DFT results

| crystal | system | method | remark | result |
|---|---|---|---|---|
| amorphous Si2N2O with surface concentrations [NH2] = 1.7 nm⁻², [OH] = 3.4 nm⁻² and [NH] = 3.4 nm⁻² | etch step (*N)(*O)2SiF + HF(g) + NH3(g) → (*N)(*O)SiF2 + *OH + NH3(g) (HF breaking the Si-O back bond, with NH3 as the proton's relay), at the Si that starts bonded to F at 1.59, O at 1.62, O at 1.62 and N at 1.70 Å, whose 1.62 Å bond breaks, 1.18 nm² cell | r2SCAN+rVV10 | one patch of a glass that a learned potential made; one site of one small amorphous model; the saddle covers only a later part of the step; the surface is metastable, as it has a lower form | Si-F distance at the transition state (a bond that the reaction forms) 1.60 Å; N-H distance at the transition state (a bond that the reaction forms) 1.01 Å; O-H distance at the transition state (a bond that the reaction forms) 1.02 Å; fluorine–hydrogen separation in the transition state for the bond that breaks 2.28 Å; nitrogen–hydrogen separation in the transition state for the bond that breaks 1.71 Å; silicon–oxygen separation in the transition state for the bond that breaks 2.05 Å |
| Si(111), with one H on each top Si atom | etch step (*Si)GeF3 → *SiF + GeF2(g) (GeF2 leaving), 1.15 nm² cell | r2SCAN+rVV10 | - | Si-F distance at the transition state (a bond that the reaction forms) 2.10 Å; germanium–fluorine separation in the transition state for the bond that breaks 1.91 Å; germanium–silicon separation in the transition state for the bond that breaks 2.58 Å |